First-principles data

C7H9Cl4Hg2NO [#2] by r2SCAN+rVV10 => electron effective mass 1.20 m_e
Cs2CeInCl6 [Pmmn] by r2SCAN+U => mean Bader charge (Cs) 0.90 e, mean Bader charge (Ce) 2.07 e, mean Bader charge (In) 0.82 e, mean Bader charge (Cl) -0.78 e
Ra2MnPuO6 [#69] by r2SCAN+U => magnetic moment 0.00 μB/atom
ordered Hf0.25Zr0.75As [#156] by r2SCAN => states at the Fermi level per eV per atom of its element (Hf 5d) 0.49, states at the Fermi level per eV per atom of its element (Zr 4d) 0.60, states at the Fermi level per eV per atom of its element (As 4s) 0.003, states at the Fermi level per eV per atom of its element (As 4p) 0.047
Cu2Zn7 [#162] by r2SCAN => shear modulus 30.4 GPa, Young's modulus 83.4 GPa, Poisson ratio 0.37, density 8.13 g/cm³, hydrostatic bulk modulus 108 GPa, universal anisotropy index 0.80
BaPu2Cl8 [#8] by r2SCAN+U => magnetisation 0.40 T
Mn8N [#139] by r2SCAN => resistivity times mean free path along worst axis 15.7 ×10⁻¹⁶ Ω m², spin polarisation of current 19 %
Pd2Al5 [#15] by r2SCAN => mean Bader basin volume (Pd) 31.0 Å³, mean Bader basin volume (Al) 9.8 Å³
CrRhPt2 [I4/mmm] by r2SCAN => electrons per atom (filled shells, Cr 3d) 4.9, band centre from the Fermi level (filled shells, Cr 3d) -2.02 eV, electrons per atom (filled shells, Rh 4d) 8.3, band centre from the Fermi level (filled shells, Rh 4d) -2.64 eV, electrons per atom (filled shells, Pt 5d) 8.9, band centre from the Fermi level (filled shells, Pt 5d) -3.85 eV
Co5Pt [Cm] by r2SCAN => states at the Fermi level 0.77 per eV per atom
K8Pd3H8 [#12] by r2SCAN => mean Bader charge (K) 0.76 e, mean Bader charge (Pd) -0.61 e, mean Bader charge (H) -0.53 e
Ca8NiN2 [#12] by r2SCAN => magnetisation 0.021 T, spin polarisation at Fermi level 6 %